1. clean Cu(111), surface Cu atom (bonded to 9 Cu, and to Mg of the adsorbate; level with the adsorbate-free surface's top heavy atom; one of 4 alike) beside intact adsorbed MgCp2, surface coverage 1.14 nm⁻²: r2SCAN+rVV10 (remark: partly dissociated, with a bond stretched by over 18%; at best metastable, as a reacted form is lower) minimum Cu–Cu bond length 2.46 Å, largest bonded Cu–Cu distance 2.53 Å, bond length between surface Cu and adsorbate Mg 3.01 Å